We ran r2SCAN on RuPd$_{5}$GeSi$_{2}$(110) surface (Amm2) (6.9 Å film) and found that its WF is 4.60 eV.
We ran TASK on HgCd$_{2}$(001) surface (I4/mmm) (8.7 Å film) and found that its WF is 3.47 eV.
We ran HSEsol on the (100) surface of Pt4Cu5Al (P-1) (8.4 Å film) and found that its WF is 4.87 eV.
We ran r2SCAN on the (001) surface of Mg5In6Ga (Immm) (13.5 Å film) and found that its WF is 4.02 eV.
We ran BLYP on D022 VPd$_{3}$(100) surface (I4/mmm) (5.7 Å film) (remark: not the ground state; doubtful) and found that its WF is 4.14 eV.
We ran r2SCAN on Ir$_{2}$AuSi$_{2}$(101) surface (I4/mmm) (6.9 Å film) and found that its WF is 4.50 eV.
We ran SG4 on the (100) surface of ScNiC2 (P4/nmm) (8.3 Å film) and found that its WF is 3.63 eV.
We ran PBEsol on Cu$_{2}$ZnAl$_{2}$(100) surface (Pmmn) (6.1 Å film) and found that its WF is 4.53 eV.